DFT results

Task: estimate the DFT (PBEsol) result for Cd₄SO₃ (P-43m).
Answer: incompressibility 91 GPa

Task: estimate the PET-OMAD-S (machine-learned potential) result for AgBC₄P₃N (R3m).
Answer: incompressibility 30 GPa

Q: What does MACE-MPA-0 (machine-learned potential) give for CuSnAs₂ (I-42d)?
A: The incompressibility is 60 GPa.

Task: estimate the rVV10 result for Al₄BiSb₃ (I4mm).
Answer: incompressibility 26 GPa

Q: What does DFT (PBEsol) give for Sc₂InAlC (P4/mmm)?
A: The incompressibility is 111 GPa.

Task: estimate the DFT (PBEsol) result for K₂AuBr₃Cl (Amm2).
Answer: incompressibility 13 GPa

Q: What does HSE12s give for BaMgRh₂N₂ (P4/mmm)?
A: The incompressibility is 100 GPa.

Q: What does PET-MAD-S 1.6 (machine-learned potential) give for Fr₂RbK₃H₆ (Cm)?
A: The incompressibility is 14 GPa.

Q: What does DFT (PBEsol) give for LiCa₂La₃Co₃Cu₃ (C2)?
A: The incompressibility is 48 GPa.

Q: What does DFT (PBEsol) give for In₂Ga₂AlN₅ (R3m)?
A: The incompressibility is 163 GPa.

Q: What does DFT (PBEsol) give for Hf2Mo (P4/mmm)?
A: The incompressibility is 139 GPa.

Q: What does HSE06 hybrid DFT give for Ta₂V₃Cu (R-3m)?
A: The incompressibility is 208 GPa.